Computed values

According to TM, WAlC2 in #156 has a density of states N(E) averaged over approximately E_F ± 0.2 eV of 0.434 states/eV per atom and an avg. Fermi velocity v_F of 3.141 10⁵ m/s.
At the optB88-vdW level, IrRhZnAl in F-43m shows a density of states N(E) averaged over approximately E_F ± 0.2 eV of 0.263 states/eV per atom and an avg. Fermi velocity v_F of 8.849 10⁵ m/s.
According to hybrid DFT (HSE06), TiNiCuIn in F-43m has a density of states N(E) averaged over approximately E_F ± 0.2 eV of 0.335 states/eV per atom, an avg. Fermi velocity v_F of 4.503 10⁵ m/s, an arithmetic mean of the Voigt and Reuss shear moduli of 54.19 GPa, a Hill-averaged Young's modulus of 144.6 GPa, a second-order elastic constant C11 of 183.8 GPa and a second-order elastic constant C12 of 126.0 GPa.
According to DFT (PBEsol), Pt3Pd in #139 (-1.5% isotropic strain within the (001) plane) has a density of states N(E) averaged over approximately E_F ± 0.2 eV of 1.791 states/eV per atom, an avg. Fermi velocity v_F of 3.336 10⁵ m/s, a strain energy of 5.273 meV/atom and an average in-plane normal stress (+ tensile, − compressive) of -4.097 GPa.
According to r2SCAN+rVV10, FePt2Ni in #123 (+0.5% isotropic strain within the (001) plane) has a density of states N(E) averaged over approximately E_F ± 0.2 eV of 0.600 states/eV per atom, an avg. Fermi velocity v_F of 4.256 10⁵ m/s, a degree of spin polarisation around E_F of -55.24 % and a highest spin moment of any atom of 3.449 Bohr magnetons.
At the DFT (LDA) level, HfTaC2 in #59 shows a density of states N(E) averaged over approximately E_F ± 0.2 eV of 0.277 states/eV per atom.
At the DFT (PBEsol) level, Sr2NiCu in #160 shows a density of states N(E) averaged over approximately E_F ± 0.2 eV of 0.753 states/eV per atom, an arithmetic mean of the Voigt and Reuss shear moduli of 11.55 GPa, a Hill-averaged Young's modulus of 30.26 GPa, a second-order elastic constant C11 of 65.16 GPa, a second-order elastic constant C12 of 25.46 GPa and a second-order elastic constant C13 of 10.67 GPa.
According to rVV10, Zr4P2Se3S in #6 (-1.5% axial strain in the [100] direction) (remark: doubtful) has a density of states N(E) averaged over approximately E_F ± 0.2 eV of 0.366 states/eV per atom.
At the hybrid DFT (HSE06) level, FePd in I41/amd (+0.5% biaxial strain in the (001) plane) shows a density of states N(E) averaged over approximately E_F ± 0.2 eV of 0.631 states/eV per atom, a degree of spin polarisation around E_F of -63.77 %, a highest spin moment of any atom of 3.517 Bohr magnetons, a strain energy of 0.201 meV/atom and an average in-plane normal stress (+ tensile, − compressive) of 0.759 GPa. In experiments on unstrained FePd (CuAuI type, P4/mmm), the ordered moment is 2.85 μB (for Fe).
At the DFT (r2SCAN) level, ScPb in #63 shows a density of states N(E) averaged over approximately E_F ± 0.2 eV of 0.584 states/eV per atom and an avg. Fermi velocity v_F of 4.453 10⁵ m/s.
According to DFT (r2SCAN), MgScV2N in #123 has a density of states N(E) averaged over approximately E_F ± 0.2 eV of 0.785 states/eV per atom, an orientationally averaged unscreened plasma frequency of 3.084 eV, a basal-plane Drude plasma energy ħω_p of 2.594 eV, an intraband plasma energy for polarisation parallel to the c axis of 3.882 eV, a ρ_0λ averaged over transport directions of 15.06 10⁻¹⁶ Ω m² and a resistivity–mean free path product in the basal plane of 18.82 10⁻¹⁶ Ω m².
According to rev-vdW-DF2, CaAg2P in Cm has a density of states N(E) averaged over approximately E_F ± 0.2 eV of 0.422 states/eV per atom and an avg. Fermi velocity v_F of 4.454 10⁵ m/s.
At the DFT (r2SCAN) level, CaZn2GaSi in #119 shows a density of states N(E) averaged over approximately E_F ± 0.2 eV of 0.210 states/eV per atom, an orientationally averaged unscreened plasma frequency of 5.560 eV, a basal-plane Drude plasma energy ħω_p of 6.626 eV, an intraband plasma energy for polarisation parallel to the c axis of 2.220 eV, a ρ_0λ averaged over transport directions of 17.57 10⁻¹⁶ Ω m² and a resistivity–mean free path product in the basal plane of 12.74 10⁻¹⁶ Ω m².
At the DFT (PBEsol) level, GaSi5 in P-6m2 (on the lattice of GaAl5) shows a density of states N(E) averaged over approximately E_F ± 0.2 eV of 0.458 states/eV per atom, an orientationally averaged unscreened plasma frequency of 12.07 eV, a basal-plane Drude plasma energy ħω_p of 13.15 eV, an intraband plasma energy for polarisation parallel to the c axis of 9.561 eV, a ρ_0λ averaged over transport directions of 5.115 10⁻¹⁶ Ω m² and a resistivity–mean free path product in the basal plane of 4.441 10⁻¹⁶ Ω m².
At the DFT (LDA) level, Al3N2Sb in #119 shows a density of states N(E) averaged over approximately E_F ± 0.2 eV of 0.329 states/eV per atom.
According to HSEsol, Ta3W4Ru in #25 has a density of states N(E) averaged over approximately E_F ± 0.2 eV of 0.571 states/eV per atom.